Calculations on $\mathrm{P_{O}}$ in monoclinic HfO$_{2}$ (space group P2$_{1}$/c) (charge 0, spin 1/2, on the O site with 3 Hf at a mean 2.08 Å, about C1 symmetry, nucleus: Hf with 6 O at 2.06 to 2.28 Å and 1 P at 2.45 Å, 2.45 Å from the atom with the most spin) with PBEsol on HSE06 geometries (remark: this charge is never the stable one; the isotropic part lacks core polarization) yield a ¹⁷⁷Hf isotropic hyperfine parameter a$_{iso}$ of 69.7 MHz and a dipolar ¹⁷⁷Hf hyperfine coupling constant T (A∥ = a$_{iso}$ + 2T) of 7.38 MHz.